Relaxed structures from a DFT study of these cases:
- an O vacancy with added F near the interface of amorphous ZrO2 on amorphous Al2O3
- an O vacancy near the interface of amorphous ZrO2 on amorphous Al2O3

They can include metastable forms and reference structures, such as a clean host or a free molecule. Learned potentials proposed many of the starting structures, and made any amorphous part.

A periodic cell (Al52FO157Zr40, charge +3), relaxed in HSE06:
250
Lattice="11 0 0 0 11 0 0 0 23.5601" pbc="T T T"
O 0.741 4.513 0.126
Zr 0.026 6.531 0.196
Zr 1.135 9.487 0.281
Zr 4.645 2.238 0.437
O 2.33 0.153 0.493
O 9.63 3.06 0.53
O 3.867 5.385 0.498
O 6.97 7.16 0.52
Zr 8.12 1.787 0.778
O 9.847 8.117 1.011
Zr 7.923 8.841 0.992
Zr 4.423 10.01 1.037
O 1.347 7.664 1.42
O 4.315 7.749 1.44
O 8.498 10.908 1.359
O 0.891 1.937 1.627
O 7.455 4.941 1.588
O 6.23 9.757 1.754
Zr 5.423 5.753 1.91
O 4.323 1.032 1.989
O 5.01 3.633 2.035
O 10.195 5.703 2.067
Zr 0.004 3.773 2.166
O 0.578 9.984 2.21
O 6.956 1.623 2.572
O 3.176 9.816 2.646
Zr 2.025 0.59 2.738
Zr 10.659 8.231 2.9
O 1.655 4.293 3.034
O 8.482 8.977 3.071
Zr 3.007 7.877 3.243
Zr 7.435 10.771 3.311
Zr 8.377 5.357 3.352
O 3.963 6.096 3.373
O 6.716 6.69 3.359
Zr 5.19 2.337 3.595
O 9.549 3.59 3.631
O 1.225 7.111 3.904
O 3.301 1.546 4.118
O 7.028 3.965 4.217
O 8.975 0.692 4.296
O 9.483 7 4.294
O 0.957 0.75 4.445
Zr 2.752 4.847 4.546
O 6.144 9.679 4.485
O 4.482 3.858 4.725
O 10.998 9.081 4.803
Zr 7.532 7.973 4.856
Zr 8.373 2.531 5.051
O 3.52 8.388 5.114
O 6.435 1.599 5.239
Zr 10.385 10.836 5.539
O 1.776 3.359 5.637
O 7.613 6.047 5.709
Zr 0.174 7.173 5.708
O 8.625 9.487 5.76
Zr 2.328 1.395 5.936
Zr 5.949 4.751 5.957
O 1.752 5.872 6.049
Zr 4.835 9.477 6.131
O 10.078 1.985 6.308
O 4.157 0.442 6.397
O 10.294 5.461 6.47
O 4.284 5.91 6.456
O 6.488 8.343 6.614
O 7.833 3.575 6.709
O 1.294 10.866 6.758
O 4.989 3.307 7.193
Zr 0.754 4.154 7.198
O 1.09 8.053 7.318
Zr 5.847 1.431 7.364
Zr 2.97 6.883 7.55
O 7.839 0.797 7.594
Zr 8.529 5.392 7.571
O 9.954 10.466 7.614
Zr 7.888 9.55 7.652
O 1.651 2.35 7.933
O 3.775 8.732 7.93
O 6.494 5.376 7.954
O 8.918 7.553 7.972
O 5.868 10.36 7.98
Zr 9.558 1.644 8.259
Zr 0.734 9.805 8.358
O 10.091 3.763 8.46
O 1.643 5.463 8.479
Zr 5.213 4.29 8.981
O 4.106 1.059 9.124
O 6.247 2.449 9.163
O 4.127 6.087 9.428
O 0.019 0.785 9.545
Zr 4.353 10.03 9.481
O 8.63 5.577 9.622
O 3.339 3.596 9.735
O 8.421 9.487 9.683
O 2.197 10.441 9.706
Zr 2.2 1.71 9.76
Zr 9.366 7.512 9.991
O 0.063 8.674 9.987
O 8.99 2.23 10.175
O 5.74 8.504 10.225
Zr 2.294 5.265 10.366
O 2.313 7.403 10.367
O 0.911 3.79 10.706
Zr 9.614 4.134 10.658
Zr 5.329 1.873 10.847
O 5.727 10.948 10.855
O 5.623 4.038 11.046
Zr 4.327 7.362 11.089
O 10.508 6.046 11.288
Zr 7.229 9.671 11.265
O 3.608 9.199 11.447
Zr 10.11 0.907 11.46
O 3.499 1.692 11.528
Zr 1.5 9.072 11.458
O 8.228 7.777 11.606
O 1.187 1.371 11.807
O 8.152 0.417 11.991
O 3.194 5.918 12.213
O 10.853 10.134 12.244
Al 0.918 3.067 12.294
O 8.213 4.438 12.281
O 10.217 2.869 12.35
F 5.968 6.648 12.398
Al 6.542 4.035 12.473
O 6.295 2.254 12.879
Al 2.624 1.189 12.983
Al 10.659 6.462 12.985
O 0.962 7.719 12.963
Al 7.462 7.328 13.175
O 6.943 9.074 13.225
O 2.048 10.415 13.403
Al 8.076 1.331 13.55
O 2.13 3.012 13.528
Al 2.314 6.66 13.572
O 9.793 0.763 13.845
O 0.908 5.404 13.773
O 8.997 6.411 13.79
O 4.126 0.649 13.862
Al 0.26 10.634 14.023
O 6.517 4.631 14.138
O 3.43 8.049 14.146
Al 8.367 4.583 14.197
Al 5.526 1.526 14.347
Al 3.503 9.962 14.434
O 8.562 2.815 14.474
O 6.919 0.473 14.65
Al 1.544 4.041 14.909
O 4.231 5.636 14.887
O 6.648 7.232 14.934
Al 6.798 9.704 14.851
O 0.889 1.18 15.006
Al 10.208 2.109 15.046
Al 4.833 7.566 15.187
O 2.834 5.698 15.252
O 5.106 9.427 15.342
O 10.815 3.793 15.427
O 10.781 9.618 15.396
Al 5.443 4.432 15.489
O 5.229 2.679 15.668
O 8.173 9.15 15.81
O 8.449 5.184 15.971
Al 8.197 7.275 16.041
O 3.044 10.741 15.988
Al 2.156 1.287 16.238
O 2.417 3.137 16.171
O 9.992 7.074 16.377
O 9.669 1.193 16.466
Al 9.309 10.385 16.54
Al 10.3 5.203 16.555
Al 0.061 8.451 16.716
O 4.255 7.258 16.853
O 5.887 4.869 17.128
Al 2.532 6.333 17.117
O 0.92 5.478 17.245
Al 4.244 10.306 17.278
Al 5.574 2.284 17.442
O 1.649 7.921 17.374
O 7.296 2.845 17.535
Al 7.68 4.686 17.535
O 5.383 0.602 17.645
O 7.364 7.075 17.63
Al 8.564 1.647 17.729
O 10.35 9.692 17.82
O 8.013 10.988 17.753
O 2.518 1.506 17.929
Al 2.59 3.343 17.974
Al 5.626 7.543 17.977
O 9.697 4.469 18.103
O 5.466 9.253 18.096
O 3.255 5.122 18.176
O 2.907 10.082 18.46
O 4.452 3.093 18.586
Al 4.957 4.894 18.713
Al 6.749 10.312 18.766
Al 2.075 8.67 18.939
O 1.167 3.553 19.048
Al 0.196 5.05 19.142
O 9.164 2.06 19.299
O 7.662 5.095 19.267
O 5.339 6.538 19.348
Al 8.018 6.987 19.422
Al 10.653 10.394 19.433
Al 2.61 0.535 19.498
O 9.743 6.884 19.629
O 7.568 8.879 19.56
O 0.788 0.684 19.724
Al 8.854 3.827 19.793
O 0.639 9.008 19.889
O 1.131 6.256 20.117
O 6.657 0.439 20.233
O 3.035 7.926 20.181
Al 0.895 2.381 20.372
O 2.667 2.054 20.464
O 5.314 4.405 20.469
Al 10.984 7.546 20.623
O 9.386 10.764 20.564
Al 8.236 1.258 20.679
Al 3.919 3.219 20.66
O 10.337 4.165 20.714
O 3.694 10.679 20.78
O 7.826 3.016 21.014
Al 2.682 6.319 21.02
Al 5.778 6.074 21.148
O 7.28 7.016 21.117
Al 7.213 8.76 21.279
Al 5.253 0.3 21.442
O 2.941 4.555 21.366
Al 3.947 8.926 21.355
O 5.032 2.22 21.618
O 5.632 9.4 21.629
Al 6.38 3.438 21.828
O 4.38 6.948 21.885
O 0.434 2.394 22.113
O 0.072 8.029 22.327
Al 9.454 10.611 22.324
O 8.42 1.016 22.465
O 6.458 5.057 22.514
Al 10.357 3.837 22.572
O 8.307 9.287 22.562
O 2.02 6.407 22.737
O 9.413 5.464 22.916
O 3.152 8.899 23.039
O 0.018 10.901 23.017
Al 2.511 4.567 23.148
O 5.103 0.345 23.23
O 2.79 2.793 23.431
Al 1.309 1.562 23.464
O 6.568 2.712 23.498
Al 7.756 5.666 23.523
Al 3.531 7.096 23.51

A periodic cell (Al52FO157Zr40, charge -1), relaxed in HSE06:
250
Lattice="11 0 0 0 11 0 0 0 23.5601" pbc="T T T"
O 0.715 4.508 0.148
Al 3.294 7.13 0.062
Zr 0.038 6.555 0.168
Zr 4.621 2.254 0.442
Zr 1.117 9.471 0.395
O 9.611 3.088 0.518
O 3.742 5.405 0.531
O 7.16 7.252 0.476
O 2.294 0.166 0.559
Zr 8.12 1.813 0.805
Zr 8.082 8.885 1.05
Zr 4.501 9.976 0.999
O 10.13 8.274 1.065
O 1.69 7.556 1.226
O 4.404 7.749 1.387
O 8.584 10.957 1.397
O 7.43 4.979 1.606
O 0.862 1.954 1.676
O 6.335 9.787 1.684
Zr 5.341 5.762 1.9
O 4.37 1.068 1.989
O 4.994 3.664 2.004
O 10.255 5.857 2.106
Zr 0.005 3.821 2.186
O 0.771 9.799 2.382
O 6.976 1.652 2.578
O 3.318 9.863 2.597
Zr 2.078 0.583 2.757
O 1.592 4.32 3.116
Zr 10.679 8.016 3.088
O 8.529 8.949 3.097
Zr 3.008 7.919 3.178
Zr 7.445 10.797 3.331
Zr 8.266 5.34 3.434
O 3.949 6.122 3.357
O 6.668 6.71 3.354
Zr 5.17 2.398 3.619
O 9.476 3.591 3.571
O 1.318 7.042 3.862
O 3.297 1.567 4.11
O 6.942 3.942 4.225
O 9.012 0.674 4.263
O 0.967 0.723 4.441
O 9.416 6.945 4.386
O 6.174 9.646 4.42
Zr 2.653 5.032 4.635
O 4.399 3.931 4.693
Zr 7.494 7.98 4.867
Zr 8.342 2.487 5.035
O 3.558 8.521 4.96
O 10.975 8.926 4.965
O 6.431 1.519 5.164
Zr 10.418 10.792 5.545
O 1.834 3.426 5.663
O 7.537 6.002 5.689
O 8.603 9.52 5.725
Zr 2.296 1.423 5.961
Zr 5.816 4.802 5.987
Zr 10.917 7.155 6.141
Zr 4.805 9.545 6.081
O 1.617 5.951 6.187
O 10.039 1.936 6.255
O 10.228 5.18 6.312
O 4.11 0.5 6.363
O 4.174 5.969 6.434
O 6.502 8.373 6.613
O 7.765 3.491 6.691
O 1.248 10.878 6.757
O 4.9 3.317 7.184
Zr 0.775 4.149 7.249
Zr 5.76 1.457 7.438
Zr 8.52 5.239 7.532
O 1.124 8.1 7.502
O 7.804 0.835 7.578
Zr 7.823 9.731 7.582
O 9.922 10.485 7.609
O 9.434 7.27 7.695
O 3.769 8.824 7.693
Zr 2.958 6.967 7.764
O 1.614 2.314 7.906
O 5.853 10.4 7.913
O 6.443 5.342 7.952
Zr 9.582 1.616 8.232
O 10.045 3.72 8.421
Zr 0.763 9.877 8.473
O 1.481 5.485 8.572
Zr 5.111 4.28 9.016
O 4.146 1.113 9.089
O 6.264 2.488 9.148
O 3.995 6.011 9.398
O 0.031 0.75 9.517
O 8.351 9.228 9.48
Zr 4.386 9.824 9.498
O 8.62 5.545 9.563
O 3.237 3.613 9.736
O 2.24 10.444 9.712
Zr 2.285 1.734 9.789
Zr 9.482 7.42 9.923
O 8.969 2.16 10.1
O 0.004 8.769 10.062
O 5.836 8.466 10.297
O 2.109 7.363 10.441
Zr 2.139 5.281 10.481
Zr 9.621 4.032 10.618
O 0.825 3.693 10.679
O 5.838 10.903 10.775
Zr 5.441 1.813 10.854
O 5.603 4.039 11.011
Zr 4.269 7.402 10.997
O 10.607 6.047 11.127
Zr 7.312 9.595 11.219
Zr 10.21 0.82 11.435
O 3.606 1.702 11.513
O 8.449 7.801 11.607
Zr 1.517 8.93 11.621
O 3.563 9.209 11.573
O 1.254 1.391 11.773
O 8.24 0.346 11.941
O 8.302 4.387 12.189
O 3.163 5.882 12.206
O 10.157 2.671 12.261
F 6.352 6.357 12.285
O 10.911 10.097 12.344
Al 0.854 3.138 12.392
Al 6.582 4.24 12.392
O 6.404 2.305 12.81
Al 2.689 1.201 12.941
Al 10.794 6.257 12.884
O 1.103 7.463 13.102
Al 7.625 7.283 13.151
O 6.984 9.021 13.178
O 0.627 4.738 13.256
Al 8.146 1.38 13.461
O 2.063 10.491 13.485
O 2.154 2.854 13.594
O 9.136 6.296 13.721
O 4.235 0.647 13.794
Al 2.747 6.586 13.806
O 9.799 0.742 13.907
O 6.663 4.609 14.112
Al 0.287 10.68 14.096
Al 8.457 4.576 14.191
O 3.533 8.187 14.188
Al 5.591 1.609 14.283
Al 3.573 10.019 14.425
O 8.638 2.827 14.462
O 6.972 0.515 14.568
O 4.403 5.877 14.651
Al 6.845 9.745 14.789
Al 1.488 4.065 14.859
O 6.791 7.267 14.914
Al 10.198 2.109 15.126
O 0.813 1.183 15.157
Al 4.916 7.545 15.186
Al 5.407 4.64 15.323
O 1.96 5.798 15.256
O 5.199 9.501 15.421
O 10.774 9.64 15.432
O 5.206 2.828 15.534
O 10.797 3.824 15.532
O 8.183 9.214 15.819
O 8.434 5.2 16.006
O 3.089 10.817 15.957
Al 8.178 7.344 16.106
Al 2.178 1.332 16.24
O 2.369 3.183 16.188
O 9.946 7.095 16.415
O 9.59 1.219 16.526
Al 10.219 5.188 16.64
Al 9.309 10.42 16.551
Al 0.034 8.457 16.709
O 4.329 7.362 16.85
Al 2.236 6.237 16.987
O 5.839 4.884 17.073
Al 4.345 10.321 17.18
Al 5.479 2.419 17.309
O 1.611 7.912 17.341
O 5.286 0.75 17.483
O 7.222 2.851 17.535
Al 7.623 4.651 17.52
O 0.695 5.505 17.551
O 7.34 7.176 17.687
Al 8.467 1.647 17.768
O 10.324 9.698 17.837
O 7.994 10.969 17.818
O 2.464 1.538 17.948
Al 2.515 3.379 17.973
Al 5.6 7.632 18.006
O 9.573 4.37 18.142
O 3.168 5.177 18.073
O 5.523 9.354 18.205
O 2.958 10.066 18.386
O 4.381 3.17 18.581
Al 4.875 4.984 18.635
Al 2.121 8.652 18.876
Al 6.871 10.235 18.909
O 1.147 3.538 19.148
Al 0.128 5.037 19.23
O 9.093 2.058 19.329
O 7.594 5.118 19.252
Al 2.664 0.498 19.445
O 5.287 6.584 19.358
Al 10.675 10.375 19.436
Al 7.994 6.96 19.458
O 9.722 6.847 19.672
O 7.648 8.849 19.706
O 0.839 0.628 19.753
Al 8.792 3.839 19.786
O 0.665 8.978 19.84
O 1.113 6.232 20.166
O 3.031 7.918 20.165
O 6.675 0.421 20.283
Al 0.981 2.301 20.401
O 5.316 4.437 20.449
O 2.731 1.991 20.473
Al 3.952 3.212 20.577
Al 10.998 7.541 20.608
O 9.432 10.797 20.58
Al 8.231 1.28 20.721
O 3.735 10.627 20.744
O 10.236 4.225 20.751
Al 2.682 6.306 21.001
O 7.801 3.042 21.051
Al 5.704 6.079 21.173
O 7.242 6.962 21.161
O 2.959 4.522 21.337
Al 5.245 0.294 21.44
Al 7.229 8.695 21.413
Al 3.948 8.877 21.378
O 5.043 2.229 21.586
O 5.643 9.366 21.706
Al 6.348 3.465 21.844
O 4.308 6.95 21.925
O 0.432 2.406 22.107
O 0.045 8.043 22.306
Al 9.499 10.642 22.331
O 8.437 1.025 22.489
Al 10.334 3.853 22.567
O 6.379 5.074 22.587
O 1.941 6.342 22.65
O 8.388 9.301 22.593
O 9.409 5.489 22.955
O 3.111 8.932 23.033
Al 2.477 4.548 23.112
O 0.032 10.94 23.085
O 5.068 0.371 23.21
O 2.753 2.781 23.44
Al 1.254 1.548 23.507
O 6.555 2.703 23.5
Al 7.744 5.681 23.537
